Calculated properties

monoclinic HfO2, N replacing O neighboring the Cu interstitial (N_O–Cu_i), charge +1, spin 1/2, on the O site with 3 Hf at a mean 2.08 Å, about C1 symmetry, nucleus: Cu with 1 N at 1.90 Å, 3 O at 1.94 to 1.95 Å and 2 Hf at 2.52 to 2.54 Å, part of the defect and with the most spin
functional: DD-PBE0 on HSE06 geometries
remark: transition-metal guests' couplings missed their lab check; much of the isotropic part may be the PAW potential's error; the orbital term is left out, and may be large
⁶³Cu isotropic hyperfine constant: -228 MHz